First-principles data

PBE0-D3(BJ)//ωB97X-D3(BJ) gives the gas-phase dissociative ionization e⁻ + FeF2(CO)4 → FeF2(CO)3⁺ + CO + 2 e⁻ (remark: not checked against measurements; a ground state's spin is unsure) a thermochemical threshold energy at 0 K of 8.79 eV. DFT-HSE06 predicts that a manganese-on-molybdenum substitution in 2H-moly disulfide (remark: a charge may not be stable; this method missed its lab check) has a lowest stable charge of -2 e. LAK + Boltzmann transport with a constant relaxation time gives Nb3Te4 (P63/m) (r2SCAN structure) (remark: the same calculation in r2SCAN missed its lab check on Hall coefficients for a constant mean free path; without dispersion, so weakly bound layers or chains may lie too far apart; a component's sign depends on the scattering that is assumed; so anisotropic that a polycrystal's value can lie far from the mean; numerically unsure, as it hardly conducts in one direction) an ordinary weak-field Hall coefficient at 295 K (negative if electron-like) (field along a) of -9.98 ×10⁻¹⁰ m³/C, an ordinary weak-field Hall coefficient at 295 K (negative if electron-like) (field along c) of 5.91 ×10⁻¹⁰ m³/C and an ordinary weak-field Hall coefficient at 295 K (negative if electron-like) (averaged over directions) of -4.68 ×10⁻¹⁰ m³/C. optB88-vdW//r2SCAN+rVV10 predicts that the reaction O-H* + HfCl4 → O-HfCl3* + HCl at a full inhibitor layer of acetylacetone (enol) (bound by Hacac + OH* → C5H7O2* + H2O; 3.3 per nm²) on a-HfO₂ (6.7 OH/nm²) (1.19 nm² of surface per supercell) (remark: not checked against measurements; one patch of a glass that a learned potential made; the top may be a constrained point on the way into the layer) has a transition-state energy (relative to the separated reactants) of 0.20 eV and a shift of the transition-state energy by the inhibitor (inhibited less uninhibited surface, each at its best site) of 1.69 eV. RPBE on rescaled r2SCAN geometries gives a free-standing 1.9 nm thick (110) film of RuAl (Pm-3m) (9 atomic layers, with 7.9 H atoms/nm² adsorbed in an ordered layer on the top face, 300 K, current along [001]) (remark: not checked against measurements; a slightly lower magnetic state may exist; for the clean film: functionals differ widely on its moments) a ratio to the clean film's ballistic conductance (along the same crystal direction) of 0.939. transition-state theory on ωB97M-V//r2SCAN+rVV10 predicts that the reaction O-H* + Si(nPr)(OMe)3 → O-Si(nPr)(OMe)2* + MeOH (Si(nPr)(OMe)3 = trimethoxy(propyl)silane) on a-Ta₂O₅ (4.7 OH/nm²) (supercell area 1.27 nm², p_gas = 10 Pa) (remark: r2SCAN+rVV10 missed its lab check on sticking probabilities; one patch of a glass that a learned potential made; the saddle may be that of another motion; the slab has a lower form) has a Arrhenius activation energy of the reaction from the adsorbed state (250 °C) of 1.28 eV, a log10 of the rate constant of the reaction from the adsorbed state in s⁻¹ (250 °C) of 0.7 and a log10 of the reaction probability per collision (250 °C) of -5.2. DFT-r2SCAN gives an In atom (bonded to 5 O; 3.60 Å from the defect) at interstitial H (charge -1; as H on metal; nearest metals Ga at 1.7 Å, Zn at 1.7 Å, Zn at 2.8 Å, Ga at 3.1 Å and Zn at 3.2 Å) in glassy InGaZnO₄ (remark: not checked against measurements; a learned potential made the glass; usually not the lowest form at this charge; without the cell's charged background, about 0.2 eV higher per unit of positive charge; with the core hole its sign may differ) an initial-state In 1s binding-energy shift (relative to its element's mean in the defect-free film) of 0.35 eV and an initial-state In 1s binding-energy shift (relative to the same atom without the defect) of 0.01 eV. RPBE + dilute-defect thermodynamics with r2SCAN vibrations gives Lu substituting for Al and paired with an Al self-interstitial in Al₂Lu (No. 227) (energetically most favorable configuration among those sampled) (remark: not checked against measurements) a log10 of the equilibrium concentration per lattice site at 400 °C (stoichiometric crystal) of -29.6, a log10 of the equilibrium concentration per lattice site at 400 °C (0.2 at.% excess Al) of -34.3 and a log10 of the equilibrium concentration per lattice site at 400 °C (0.2 at.% excess Lu) of -24.9. PBE0-D3(BJ) on r2SCAN+rVV10 geometries predicts that the reaction Si-H + H2S → Si-SH + H2 of one molecule with one Si-H bond in hydrogenated amorphous silicon carbonitride (SiCN:H) with 39% H (modelled as Si36N22C28H54) (at the bond with the lowest transition state found) (remark: barely checked against measurements; the glass is a bond-switching model; probably about 0.2 eV too low, to judge by coupled cluster on molecules) has an activation barrier (from the molecule's lowest state beside the bond) of 1.80 eV. DFT-r2SCAN gives P on O's site in cubic Y2O3 (Ia-3) a Bader charge of the P atom (defect charge +5) of 2.29 e, a Bader charge of the P atom (defect charge +1) of -0.60 e and a Bader charge of the P atom (defect charge -1) of -1.75 e. r2SCAN+rVV10 predicts that the reaction Ge-H* + WF6 → Ge-WF5* + HF (ligand exchange on a hydrogen-ended surface) on H-passivated Ge(100)-(2×1), each dimer atom bonded to one H (slab model with a 1.28 nm² lateral cell) (remark: not checked against measurements) has an activation barrier (from the adsorbed state) of 1.59 eV, a transition-state energy (relative to the separated reactants) of 1.24 eV, a reverse barrier (from the adsorbed products) of 0.63 eV and an overall barrier (largest rise from any state to a later one, desorption included) of 1.59 eV. r2SCAN+rVV10//rev-vdW-DF2 predicts that atomic O adsorbed on Ru(0001) precovered with 1.9 chd per nm² (1.59 nm² cell, chd: 1,3-cyclohexadiene) (remark: the same calculation in rev-vdW-DF2 missed its lab check on clean surfaces) has a formation energy (against H2O(g) and H2(g)) of -0.75 eV. DFT-PBEsol predicts that Hf₀.₅Zr₀.₅O₂ in space group Pca2₁ (No. 29) (film constrained in plane to the (111) net of the polar phase, biaxially strained by -3%, own lowest-energy orientation, alloy modeled by one Hf₁₆Zr₁₆O₆₄ SQS) (remark: not checked against measurements) has a shortest edge of the pseudocubic cell of 4.992 Å, a middle edge of the pseudocubic cell of 5.005 Å and a longest edge of the pseudocubic cell of 5.171 Å. binary-encounter-Bethe (BEB) theory on Hartree-Fock orbitals with an ωB97M-V threshold gives gaseous Ta(OEt)5 (name: pentaethoxotantalum) (remark: not checked against measurements; Hartree-Fock's electronic state may differ from DFT's) an electron-impact ionization rate coefficient (Maxwellian electrons, kT = 2 eV) of 5.1e-16 m³/s, an electron-impact ionization rate coefficient (Maxwellian electrons, kT = 3 eV) of 4.9e-15 m³/s, an electron-impact ionization rate coefficient (Maxwellian electrons, kT = 5 eV) of 3.7e-14 m³/s and an electron-impact ionization rate coefficient (Maxwellian electrons, kT = 10 eV) of 2.2e-13 m³/s. HSE06+rVV10 on r2SCAN+rVV10 geometries gives isolated Ga atom on substrate-free 1T-HfS₂ single layer with a cross-layer S vacancy pair on nearest-neighbour top and bottom sites (remark: the same calculation in r2SCAN+rVV10 missed its lab check; may not be converged) an energy relative to the free atom (at the transition state for passing through) of -2.26 eV and an energy relative to an adatom on the pristine sheet (at the transition state for passing through) of -0.05 eV. r2SCAN+rVV10 predicts that the reaction Si-O + NH3 → Si-NH2 + H-O of one molecule with one Si-O bond in ordinary-density a-SiO₂ constructed with a bond-switching algorithm (host alone without the guest molecule, one representative 1.61 Å bond in a 146° Si–O–Si linkage, with 4 O ligands on the Si to be attacked and 2 Si on the leaving O) (remark: the glass is a bond-switching model) has a Bader charge of the attacked Si of 3.27 e and a Bader charge of the leaving O of -1.63 e. r2SCAN+rVV10 gives the reaction O-H* + RuCp2 → O-Ru(C5H5)* + CpH (RuCp2 = bis(cyclopentadienyl)ruthenium) on a-Al₂O₃ (7.2 OH/nm²) (1.11 nm² of surface per supercell) (remark: one patch of a glass that a learned potential made; the slab has a lower form) a length of the new Ru-O bond in the product of 2.07 Å. r2SCAN + T-matrix and Boltzmann transport gives a scandium-on-gallium substitution in monoclinic gallium sesquioxide (neutral defects on octahedrally coordinated Ga sites at 1×10²⁰ cm⁻³, lattice constants a > c > b) (remark: this method missed its lab check) a lattice thermal conductivity at 300 K (along a) of 14.0 W/(m K), a lattice thermal conductivity at 300 K (along b) of 22.6 W/(m K) and a lattice thermal conductivity at 300 K (perpendicular to a and b) of 18.0 W/(m K). transition-state theory on r2SCAN+rVV10 gives the reaction HBpin → C6H12BO2* + H* (by C-H scission; HBpin = pinacolborane) on clean Mo(110) (supercell area 1.12 nm², p_gas = 10 Pa) (remark: this method missed its lab check on sticking probabilities; with estimated vibrations) a log10 of the net rate per site in s⁻¹, ignoring competing reactions (150 °C) of 4.3, a log10 of the net rate per site in s⁻¹, ignoring competing reactions (250 °C) of 4.3, a log10 of the net rate per site in s⁻¹, ignoring competing reactions (350 °C) of 4.3 and a log10 of the net rate per site in s⁻¹, ignoring competing reactions (450 °C) of 4.2. r2SCAN+rVV10 gives a surface Ir atom (bonded to 9 Ir, and to C and Co of the adsorbate; 0.2 Å above the adsorbate-free surface's top heavy atom; one of 2 alike) beside the adsorbed product of the step CoCp(CO)2 → Co(C5H5)(CO)* + CO* on clean Ir(111) (coverage 0.98 × 10¹⁴ cm⁻²) (remark: the product may have lower forms) a shortest bond length Ir-Ir of 2.68 Å, a longest bond length Ir-Ir of 2.83 Å, a bond length Ir-C (to the adsorbate) of 2.09 Å and a bond length Ir-Co (to the adsorbate) of 2.68 Å. B2GP-PLYP-D3(BJ)//ωB97X-D3(BJ) predicts that the gas-phase dissociative ionization e⁻ + InH(NMe2)2 → In(NMe2)2 + H⁺ + 2 e⁻ (remark: not checked against measurements) has a thermochemical threshold energy at 0 K of 16.43 eV. harmonic transition-state theory on r2SCAN+rVV10//rev-vdW-DF2 predicts that the reaction IrH(PF3)3* → Ir(PF3)3* + H* on Al/Ir-terminated IrAl(110) (remark: the same calculation in rev-vdW-DF2 missed its lab check on barriers) has a log10 of the forward rate constant in s⁻¹ (200 °C) of 12.7, a log10 of the forward rate constant in s⁻¹ (300 °C) of 12.8, a log10 of the forward rate constant in s⁻¹ (400 °C) of 12.9 and a log10 of the backward rate constant in s⁻¹ (300 °C, per site at unit coverages) of 10.8. B3LYP-D4/C-PCM with 12 explicit outer waters gives [Ni(OH)(H₂O)₅]+ in aqueous media (geometry: octahedral, multiplicity: 3) a mean bond length from Ni to hydroxide of 2.027 Å, a mean bond length from Ni to water of 2.129 Å, a mean number of hydrogen bonds donated to the outer waters of 10.3 and a mean number of hydrogen bonds accepted from the outer waters of 6. ωB97M-V//ωB97X-D3(BJ) predicts that gaseous HfF(OH)3 (name: fluorotrihydroxohafnium) has a change in the cation's energy on relaxing from the neutral's geometry of -0.66 eV.